ZrIrAs in #187, (11-20)-oriented surface, 4.3 Å film by DFT (r2SCAN) => computed electronic band gap 0.0 eV
CaBi2F8 in #139, (101)-oriented surface, 10.0 Å film by r2SCAN+SOC => valence band maximum below the vacuum level 8.1 eV
Co2PtPdSi2 in #99 by DFT (PBEsol) => C33 360.1 GPa, C44 65.71 GPa, Poisson's ratio (Hill) 0.358
Pb3Se2S in #63 by MACE-MPA-0 (machine-learned potential) => average volume per atom 30 Å^3/atom
Sc6Te4S in #12 by DFT (r2SCAN) (remark: doubtful: the cell and its end members may not have kept one structure) => enthalpy of mixing ΔH_mix from the C2/m end members Sc6S5 and Sc6Te5 -6.011 meV/atom
tristrontium aluminate (Sr3Al2O6) in #139 by TASK => hole effective mass (harmonic mean over directions) 1.085 mₑ
ordered Ge0.5Si0.5C in #40, (100)-oriented surface, 7.9 Å film by hybrid DFT (HSE06) => computed direct gap E_g,dir 0.401 eV
Ca3Pd2As4 in #12, (001)-oriented surface, 16.1 Å film by optB88-vdW => electron work function 4.3 eV
Mn2AgAl3 in #123, (110)-oriented surface, 7.8 Å film by hybrid DFT (HSE06) => magnetic moment 1.2 μB per atom
ordered CdS0.5Se0.5 in #2, bromine-on-sulfur substitution (site 1 of 2), 1 in 9 by SevenNet-0 (machine-learned potential) (remark: doubtful) => substitutional energy -0.4 eV
BaNiGe in #64, (001)-oriented surface, 15.4 Å film by r2SCAN+rVV10 => D(E) averaged from about 0.2 eV below to about 0.2 eV above E_F 0.834 states/eV per atom
V2W5, (001) film, about 14 Å thick ({310} on the underlying cubic axes), with Ta for the outermost W by DFT (PBEsol) => electron work function 3.8 eV
Li2CdSiTe3Se in Cm by PET-OMAD-S (machine-learned potential) => transverse sound velocity v_t of the polycrystalline aggregate 1.603 km/s, θ_D from elastic constants 176.4 K
PdNiTe in Pnma, (010) surface, 3.7 Å film by hybrid DFT (HSE06) => valence band maximum below the vacuum level 4.9 eV
Sn3S4Se2 in #146, 2D form, 1 layer by HISS => computed direct gap E_g,dir 2.689 eV, hole effective mass (harmonic mean over directions) 0.514 mₑ
PrRuGe in P4/nmm, (100) surface, 4.2 Å film by PBEsol+SOC => electron work function 3.6 eV
ScSnF5 in #15, neutral vacancy on the tin sublattice, 28-atom cell by hybrid DFT (HSE06) => computed largest energy gap near the Fermi level 3.859 eV, computed energy of the lowest unoccupied state relative to the highest occupied state 3.859 eV
GeSi13 in #146, neutral hydrogen interstitial, 28-atom cell, Si-rich by optB88-vdW (remark: doubtful: it includes the strain energy of another functional's geometry) => ΔE_f 1.6 eV
ordered In0.6Al0.4P0.6Sb0.4 in #8, (010)-oriented surface, 4.2 Å film by PBEsol+D3(BJ) => electron affinity χ 3.5 eV
Ti3Fe8Pt in P3m1 by r2SCAN+rVV10 (remark: doubtful) => D(E) averaged from about 0.4 eV below to about 0.4 eV above E_F 0.744 states/eV per atom, degree of spin polarisation around E_F -35.17 %, maximum atom-resolved spin moment 2.658 Bohr magnetons
NaCdPS4 in I-4 by DFT (r2SCAN) => computed electronic band gap 3.4 eV
IrPt8 in #139, (001)-oriented surface, 7.8 Å film by PET-MAD-S 1.6 (machine-learned potential) => surface energy σ 2.0 J/m^2
MgCu6O8 in Fm-3m, neutral Mg interstitial, 30-atom cell by DFT (r2SCAN) => maximum displacement of a host atom from its unrelaxed position 3.653 Å
YZr5Ti6Ir6 in #8, middle pair by DFT (r2SCAN) => D(E) averaged from about 0.4 eV below to about 0.4 eV above E_F 0.734 states/eV per atom